formula, space group, system, functional, remark, result, experiment
CsYSTe, R3m, -, TM, -, V/N 33 Å³/atom, -
TiNiGe half-Heusler, -, -, r²SCAN, -, length of lattice vector a 5.620 Å; ρ 6.705 g/cc; average nearest-neighbor distance 2.434 Å; Ni–neighbour distance averaged over the 8 closest atoms 2.434 Å, "TiNiGe (NiTiSi type, Pnma): density 7.11 g/cm³ (293 K, X-ray density, X-ray diffraction)"
monoclinic Y2O3, C2/m, +0.75% uniaxial strain along [100], SevenNet-0+D3(BJ) (machine-learned potential), -, lowest optical phonon frequency at Γ (imaginary shown as negative) 87.54 cm⁻¹, -
zirconium sulfocarbide (Zr2CS), R3m, -, GGA-PBEsol, "doubtful: the average over energy may be far from the value at the Fermi level itself, and can even change the other way", mean density of states in a window of roughly ±0.2 eV centred on EF 0.118 states/eV per atom, -
potassium palladium hydride K2PdH2, I4/mmm, -, MS2, -, V/N 21 Å³/atom, -
Sr3CaO4, Pm-3m, +0.5% uniaxial strain along [001], HSE, -, ρ 4.617 g/cc; average nearest-neighbor distance 2.540 Å; smallest first-neighbour distance of calcium 2.540 Å; longest center-to-vertex distance in the Ca coordination polyhedron 2.556 Å; mean transverse strain ε_trans -0.120 %, -
Ga4TeSeS2, R3m, -, r2SCAN+D4, doubtful: it includes the strain energy of another functional's geometry, E_form -0.6 eV atom⁻¹, -
GaBNP, P3m1, -, AM05, -, calculated Eg (direct) 0.452 eV, -
intermetallic Pt2CoAl, P4/mmm, -, MACE-MPA-0 (machine-learned potential), -, G_VRH 92.38 GPa; polycrystalline Young's modulus (Hill) 243.5 GPa; elastic constant C11 304.1 GPa; elastic constant C12 174.8 GPa; elastic constant C13 184.0 GPa; elastic constant C33 310.8 GPa, -
Cd3Hg3S4Se2, P3m1, -, HSE, -, calculated VBM–CBM gap 0.6 eV, -
MgB2SiO6, R-3, -, PET-MAD-S 1.6 (machine-learned potential), -, bulk modulus K 170 GPa, -
CsClF, I4/mmm, -, SG4, doubtful, reciprocal of the direction-averaged inverse hole effective mass 4.934 mₑ, -